Mg2S3TeZn2 (Amm2, orthorhombic), point defect Ga_Zn, substituted fraction x = 1/8 | PBE+D3 (remark: doubtful: it includes the strain energy of another functional's geometry) | ΔE_sub: 1.0 eV
GeO8Sn3 (Immm, orthorhombic), point defect Bi_Sn (site 2 of 2), substituted fraction x = 1/6 | LDA (remark: doubtful: it includes the strain energy of another functional's geometry) | ΔE_sub: 3.0 eV
Cd2Te3Zn (I-4m2, tetragonal), point defect Mn_Zn, substituted fraction x = 1/5 | PBEsol (remark: doubtful) | ΔE_sub: 0.9 eV
tetragonal OSZr, point defect Se_S, substituted fraction x = 1/8 | MACE-MPA-0 (machine-learned potential) | ΔE_sub: 0.6 eV